Calculated properties

When In solute in Ti5Si3 [P63/mcm] (chemical potentials bounded by the elemental phases or spontaneous vacancy formation, competing compounds not considered) is calculated with PBEsol on r2SCAN geometries (remark: not checked against measurements; this route is in doubt), the activation energy for interstitial diffusion at equilibrium under Ti-rich conditions, referenced to the most stable site is 3.78 eV and the activation energy for interstitial diffusion at equilibrium under Si-rich conditions, referenced to the most stable site is 3.45 eV. When dissolved Be in IrSi [Pnma] (rich limits set by the pure elements or spontaneous vacancies, ignoring other compounds) is calculated with DFT (r2SCAN) (remark: not checked against measurements), the activation energy for interstitial diffusion at equilibrium under Ir-rich conditions, referenced to the most stable site is 1.78 eV and the activation energy for interstitial diffusion at equilibrium under Si-rich conditions, referenced to the most stable site is 1.91 eV. We ran DFT (r2SCAN) on Sb solute in NbN [P-6m2] (chemical potentials bounded by the elemental phases or spontaneous vacancy formation, competing compounds not considered) (remark: not checked against measurements; this route is in doubt) and found that its activation energy for interstitial diffusion at equilibrium under Nb-rich conditions, referenced to the most stable site is 11.87 eV and its activation energy for interstitial diffusion at equilibrium under N-rich conditions, referenced to the most stable site is 14.52 eV. When Ga solute in TaC [Fm-3m] (chemical potentials bounded by the elemental phases or spontaneous vacancy formation, competing compounds not considered) is calculated with RPBE on r2SCAN geometries (remark: not checked against measurements), the activation energy for interstitial diffusion at equilibrium under Ta-rich conditions, referenced to the most stable site is 8.48 eV and the activation energy for interstitial diffusion at equilibrium under C-rich conditions, referenced to the most stable site is 8.90 eV. We ran RPBE on r2SCAN geometries on Li solute in HfB2 [P6/mmm] (chemical potentials bounded by the elemental phases or spontaneous vacancy formation, competing compounds not considered) (remark: not checked against measurements; may not be converged with the cell's size; this route is in doubt) and found that its activation energy for interstitial diffusion at equilibrium under Hf-rich conditions, referenced to the most stable site is 4.98 eV and its activation energy for interstitial diffusion at equilibrium under B-rich conditions, referenced to the most stable site is 7.91 eV. When Os solute in TiSi2 [Cmcm] (chemical potentials bounded by the elemental phases or spontaneous vacancy formation, competing compounds not considered) is calculated with PBEsol on r2SCAN geometries (remark: not checked against measurements), the activation energy for interstitial diffusion at equilibrium under Ti-rich conditions, referenced to the most stable site is 5.43 eV and the activation energy for interstitial diffusion at equilibrium under Si-rich conditions, referenced to the most stable site is 4.42 eV. When In solute in ZrB2 [P6/mmm] (chemical potentials bounded by the elemental phases or spontaneous vacancy formation, competing compounds not considered) is calculated with optB86b-vdW on r2SCAN geometries (remark: not checked against measurements; may not be converged with the cell's size; this route is in doubt), the activation energy for interstitial diffusion at equilibrium under Zr-rich conditions, referenced to the most stable site is 10.33 eV and the activation energy for interstitial diffusion at equilibrium under B-rich conditions, referenced to the most stable site is 12.81 eV. When Y solute in Ta4N5 [I4/m] (chemical potentials bounded by the elemental phases or spontaneous vacancy formation, competing compounds not considered) is calculated with RPBE on r2SCAN geometries (remark: not checked against measurements; this route is in doubt), the activation energy for interstitial diffusion at equilibrium under Ta-rich conditions, referenced to the most stable site is 5.33 eV and the activation energy for interstitial diffusion at equilibrium under N-rich conditions, referenced to the most stable site is 7.10 eV. When Ga solute in MoC [P-6m2] (chemical potentials bounded by the elemental phases or spontaneous vacancy formation, competing compounds not considered) is calculated with DFT (r2SCAN) (remark: not checked against measurements), the activation energy for interstitial diffusion at equilibrium under Mo-rich conditions, referenced to the most stable site is 4.23 eV and the activation energy for interstitial diffusion at equilibrium under C-rich conditions, referenced to the most stable site is 4.66 eV. When Ca solute in WN [Pm-3m] (chemical potentials bounded by the elemental phases or spontaneous vacancy formation, competing compounds not considered) is calculated with optB86b-vdW on r2SCAN geometries (remark: not checked against measurements), the activation energy for interstitial diffusion at equilibrium under W-rich conditions, referenced to the most stable site is 6.56 eV and the activation energy for interstitial diffusion at equilibrium under N-rich conditions, referenced to the most stable site is 6.56 eV. When Co solute in TaN [P-62m] (chemical potentials bounded by the elemental phases or spontaneous vacancy formation, competing compounds not considered) is calculated with optB86b-vdW on r2SCAN geometries (remark: not checked against measurements; may not be converged with the cell's size; this route is in doubt), the activation energy for interstitial diffusion at equilibrium under Ta-rich conditions, referenced to the most stable site is 3.91 eV and the activation energy for interstitial diffusion at equilibrium under N-rich conditions, referenced to the most stable site is 6.59 eV. We ran optB86b-vdW on r2SCAN geometries on Ti solute in Nb2N [P-31m] (chemical potentials bounded by the elemental phases or spontaneous vacancy formation, competing compounds not considered) (remark: not checked against measurements) and found that its activation energy for interstitial diffusion at equilibrium under Nb-rich conditions, referenced to the most stable site is 7.13 eV and its activation energy for interstitial diffusion at equilibrium under N-rich conditions, referenced to the most stable site is 8.71 eV.